Computed values

Task: estimate the rev-vdW-DF2 result for the reaction RhO(MeCp)* → Rh(MeCp)* + O* on Rh(211) (remark: this method puts whole depositions too far uphill).
Answer: reaction energy for separately adsorbed reactants and products -0.47 eV